Computed values

According to DFT (r2SCAN), a RhSnCl5(110) slab (P212121) has a surface energy per unit area of 0.02 J m⁻².
At the DFT (r2SCAN) level, a (331) slab of dysprosium oxide fluoride (DyOF) (F-43m) shows a surface energy per unit area of 1.11 J m⁻².
At the DFT (r2SCAN) level, a K5Tl(CN2)3(10-2) slab (P1) shows a surface energy per unit area of 0.23 J m⁻².
According to r2SCAN+D4, a Nb3Te2I6(0001) slab (P3m1) has a surface energy per unit area of 0.11 J m⁻².
According to r2SCAN+U, a (10-11) slab of barium nickel tantalate (Ba3NiTa2O9) (P-3m1) has a surface energy per unit area of 1.26 J m⁻².
At the DFT (r2SCAN) level, the (010) surface of LiCaCuSi (Pmmn) shows a surface energy per unit area of 0.75 J m⁻².
At the DFT (r2SCAN) level, a Cs11KMg2Ge16(111) slab (P21) (remark: may be polar) shows a surface energy per unit area of 0.22 J m⁻².
According to DFT (r2SCAN), a BaSrGaTaO6(110) slab (F-43m) has a surface energy per unit area of 1.32 J m⁻².